DFT results

orthorhombic NiSi2Zr (space group Cmcm, no. 63), copper on the nickel site, 1 of 8 replaced by DFT-LDA (remark: doubtful: it includes the strain energy of another functional's geometry) -> ΔE_sub 1.48 eV